Calculated properties

AsP (#156), two-dimensional (2D) nanosheet, 1-layer slab by rVV10 (remark: doubtful) → electron affinity 4.32 eV
Cs2AgPbCl6 (#87), neutral silver on the chlorine site, relative to the pure elements, supercell of 40 atoms by PET-MAD-S 1.6 (machine-learned potential) → E_f 0.98 eV
NiCu (I41/amd), (001) surface, 12.2 Å film by DFT (r2SCAN) (remark: doubtful) → surface formation energy 2.10 J m-2
V5S4 (#87), ruthenium-for-vanadium substitution (7-fold site), with 10% ruthenium by DFT (r2SCAN) → unit cell dimension a 8.932 Å, c-axis length 3.185 Å, average of the 7 shortest interatomic distances from the doping site 2.496 Å, change in average atomic volume 0.588 %
2H-WS2 (#194), silicon-for-sulfur substitution, site fraction 1/16 by r2SCAN+rVV10 (remark: doubtful: the moment doesn't fit the electron count, so bands are partly filled on this k-mesh) → net magnetic moment of the simulation cell (spin only) 0.815 Bohr magnetons, maximum site-projected spin moment 0.276 Bohr magnetons
V2WMo2 (#166), (10-11) facet, 7.2-Å-thick slab by DFT (r2SCAN) → surface formation energy 3.44 J m-2
Ta3MnRu2 (#123), (110) facet, 8.6-Å-thick slab by DFT-PBEsol → WF 4.68 eV
A15 Nb3Ge, nickel-for-niobium substitution, site fraction 1/24 by hybrid DFT (HSE06) → substitution energy -0.01 eV
Ti4AlSiN2 (#187), (11-20) facet, 7.4-Å-thick slab by DFT-PBEsol → average DOS within approximately ±0.2 eV of the Fermi level 0.625 states/eV per atom
P4N3Cl11 (#146), sulfur-for-nitrogen substitution, site fraction 1/6 by hybrid DFT (HSE06) → calculated largest energy gap near the Fermi level 2.089 eV, calculated occupied-unoccupied gap 1.612 eV, net magnetic moment of the simulation cell (spin only) 1 Bohr magnetons, maximum site-projected spin moment 0.252 Bohr magnetons
Tl2CSe2S (Cc) by revPBE0 (remark: doubtful: it includes the strain energy of another functional's geometry) → energy relative to the composition-weighted average of Tl2CS3 and Tl2CSe3 in their C2/c forms -4.583 meV/atom
Ru3Ir2 (#187) by DFT-PBEsol → average DOS within approximately ±0.4 eV of the Fermi level 0.879 states/eV per atom